Computed values

The reaction Ru(chd)(CO)3 → RuC9H8O3(NH2)* (in which the surface's Si-N bond parts, with what it took from the surface in brackets; Ru(chd)(CO)3 = tricarbonyl(1,3-cyclohexadiene)ruthenium) at a full inhibitor layer of butanal (bound by butanal → C4H8O*; 0.9 per nm²) on amorphous Si3N4 with 4.3 NH2 and 4.3 NH per nm² (1.16 nm² cell) was studied in r²SCAN+rVV10 (remark: not checked against measurements; its edge-sharing tetrahedra may be unusually reactive; one patch of a glass that a learned potential made; the slab has a lower form), where its transition-state level, with the zero of energy at the separated reactants equals 0.49 eV, its activation barrier relative to the adsorbed state equals 1.30 eV, its ΔE$_{TS}$ = E$_{TS}$(with inhibitor) − E$_{TS}$(without inhibitor), best site on each surface equals -0.44 eV and its adsorbed-product state energy with respect to the isolated reactants equals 0.08 eV.
Within RPBE//r²SCAN+rVV10, the reaction 1/2 S2(g) → S(surface) on S-covered Mo(110) at a coverage of 3.6 S atoms/nm², starting from the clean surface (0.84 nm² cell) (remark: r2SCAN+rVV10 missed its lab check) is found to have a mean reaction energy between zero coverage and this coverage of -3.41 eV and an incremental reaction energy, averaged from 1.2 per nm² up to this coverage of -3.47 eV.
Within DFT (PBEsol), carbon (Fd-3m, no. 227) (in biaxial tension in (111), equal strains in the plane, free along its normal) (remark: not checked against measurements) is found to have a theoretical biaxial strength at the first true-stress peak of 99.0 GPa and an in-plane equibiaxial strain ΔL/L$_{0}$ at the stress peak of 20 %.
Within DFT (PBEsol), the band of the bend of GeH bonded to three Si (2 modes per cell) at the reacting site before the step H* + H* → H2(g) (at neighbouring atoms of two dimers in one row (Si-H and Ge-H)) on otherwise uncovered (001) face of silicon in its 2×1 reconstruction (2.4 nm² cell) is found to have an ω$_{harm}$ (intensity-weighted mean) of 540 cm^-1.
An O atom (neighbours Zn at 1.93 Å (which has 4 O), In at 2.14 Å (6 O), In at 2.15 Å (5 O); 5.01 Å from the defect) at an O vacancy holding two H (charge +1; as two H on metals; the missing O was bonded to 4 Zn; nearest metals Zn at 1.8 Å, Zn at 2.1 Å, Zn at 2.5 Å, Zn at 2.8 Å and Ga at 3.4 Å) in amorphous indium gallium zinc oxide with an atomic ratio of In:Ga:Zn = 1:3:6 was studied in HSE06 on r²SCAN geometries (remark: a learned potential made the glass; the structure isn't a minimum in HSE06; this form is never the stable one in HSE06), where its ¹⁷O a$_{iso}$ equals -12.9 MHz, its smallest-magnitude principal value of the ¹⁷O hyperfine tensor equals 17.2 MHz, its principal ¹⁷O HFCC (middle in magnitude) equals 17.7 MHz and its ¹⁷O HFC tensor principal value of greatest magnitude equals -73.6 MHz.
Cu(111) with adsorbed POCl$_{3}$ and no other surface species or termination layer (coverage 1.14 per nm², intact) was studied in r²SCAN+rVV10 (remark: at best metastable, as a reacted form is lower in r2SCAN+rVV10), where its total Bader charge summed over the adsorbate atoms, net of nuclear charge equals -0.05 e and its ΔWF on adsorption equals -1.19 eV.
An O atom (bonded to 3 In and 1 Zn; 3.54 Å from the defect) at an O vacancy (charge 0; the missing O was bonded to 2 In and 1 Ga; nearest metals Ga at 1.6 Å, In at 1.8 Å, In at 2.4 Å, Ga at 3.3 Å and Zn at 3.4 Å) in InGaZnO$_{4}$ quenched into the amorphous state at 3 K ps⁻¹ was studied in r2SCAN meta-GGA (remark: not checked against measurements; a learned potential made the glass; with the core hole its sign may differ), where its O 1s BE shift (initial state only) vs. mean O BE of the defect-free film equals 0.03 eV and its initial-state O 1s core-level binding energy shift relative to the same atom in the defect-free structure equals -0.12 eV.
the gas-phase reaction Al(N(CH3)2)2(CH3O) → Al(N(CH3)2)2 + CH3O was studied in r²SCAN+rVV10//PBE0-D3(BJ) (remark: not checked against measurements), where its reaction enthalpy Δ$_{r}$H at T = 298 K equals 447.9 kJ/mol.
Within unimolecular rate theory on r²SCAN-D4//PBE0-D3(BJ), gaseous Sc(acac)3 (10 Pa in 100 Pa of N2, acac: acetylacetonate) (remark: the same calculation in ωB97M-V missed its lab check on main-group rates) is found to have an upper bound on the total one-step unimolecular decomposition rate constant, as log10(k/s⁻¹), at 100 °C of -19.9, an upper bound on the total one-step unimolecular decomposition rate constant, as log10(k/s⁻¹), at 200 °C of -11.4, an upper bound on the total one-step unimolecular decomposition rate constant, as log10(k/s⁻¹), at 300 °C of -5.9, an upper bound on the total one-step unimolecular decomposition rate constant, as log10(k/s⁻¹), at 400 °C of -2.1 and a temperature at which the upper bound on the total single-step unimolecular decomposition rate constant reaches 0.01 s⁻¹ of 405 °C.
Within PBEsol on HSE06 geometries, $\mathrm{V_{P}}$ in zinc blende gallium phosphide (F-43m, no. 216) (charge +2, spin 1/2, about C3v symmetry, nucleus: Ga with 4 P at 2.35 to 2.39 Å, 3.66 Å from the atom with the most spin, mean of 3 alike) (remark: this charge is never the stable one; the isotropic part lacks core polarization) is found to have a ⁶⁹Ga isotropic hyperfine coupling of 12.1 MHz and a ⁶⁹Ga anisotropic hyperfine parameter b (A∥ = a + 2b) of 1.43 MHz.
Ni(111) with adsorbed cyclo-CCHCHCHCHCH was studied in r²SCAN+rVV10//rev-vdW-DF2 (remark: the same calculation in rev-vdW-DF2 missed its lab check), where its energy of formation from CH$_{4}$(g) and H$_{2}$(g) equals 6.70 eV.
Within ωB97M-V/SMD//B3LYP-D4, the aqueous cleavage of the Si-O bond of SiF3-OH by water (3 further explicit waters, in pure water, associative path) (remark: this method missed its lab check; the change with temperature is unreliable) is found to have a Gibbs free energy barrier at 80 °C (largest rise from the reactants or any preceding minimum) of 29.0 kJ/mol, a log10 of the pseudo-first-order Eyring rate constant per bond in s⁻¹ at 80 °C in pure water of 8.6, a Gibbs free energy barrier at 160 °C (largest rise from the reactants or any preceding minimum) of 41.5 kJ/mol and a log10 of the pseudo-first-order Eyring rate constant per bond in s⁻¹ at 160 °C in pure water of 8.0.